DFT-HSE06 gives Cr2FeGaN (P4/mmm) a net magnetic moment μ of 2.0 Bohr magnetons per atom. rMS-RPBEl predicts that Al₂GaP₂As (I4mm) has an average volume per atom of 17 Å^3/atom. LAK predicts that HfSnSi₂O₈ (I4̄m2) has a hole effective mass mh* harmonically averaged over directions of 2.240 m_0. DFT-HSE06 predicts that CdC₂N₂S₂ (C2/c) has a heat of formation of 0.1 eV per atom. As measured, CdC2N2S2 (phase not stated) has a formation enthalpy of 12.43 kcal/mol (298 K). DFT-PBEsol predicts that ZnBe4S2Se3 (I-4m2) (remark: doubtful) has an average electron effective mass of 0.38 m_0. DFT-PBEsol predicts that Rb₂NbVS₄ (P6̄m2) has a bulk modulus of 75 GPa. DFT-PBEsol predicts that Ba2SrSn3O9 (Cmmm) has a calculated VBM–CBM gap of 1.0 eV. DFT (LDA) gives IrCu₄Ag (P3m1) (+1% [112̄0] uniaxial strain) a calculated VBM–CBM gap of 0.0 eV. SevenNet-0 (machine-learned potential) gives ordered Hf₀.₅Zr₁.₅PbAs (P3m1) a heat of formation of -0.7 eV per atom. DFT (LDA) gives TaI3Br (C2/m) a lowest q = 0 optical phonon frequency ν_opt (minus sign if imaginary) of 48.54 cm-1. r2SCAN+D3(BJ) predicts that beta1-Cu₃Al (Fm3̄m) (biaxial ε∥ = +1.5%, (110) plane) has an electronic density of states near the Fermi level (within about 0.2 eV) of 0.257 states/eV per atom and an average Fermi velocity of 12.21 10⁵ m/s. BEEF-vdW gives NbO (I4̄m2) a heat of formation of -1.5 eV per atom. In the lab, NbO (Pm-3m) shows a formation enthalpy of -99.9 kcal/mol (298 K). MACE-MPA-0 (machine-learned potential) gives TaWMo₂Co₁₂ (P6̄m2) an average volume per atom of 12 Å^3/atom. DFT-HSE06 predicts that Ga5NPAs3 (P1) (Cm order with 37% unlike pairs) has an average volume per atom of 20 Å^3/atom. DFT-HSE06 predicts that Ba2SrY3Ag3Ga3 (Imm2) has a heat of formation of -0.3 eV per atom. DFT-PBEsol gives Ru3Co2 (I4/mmm) (-2.4% uniaxial strain along [001]) an avg. transverse strain εT of 0.882 %.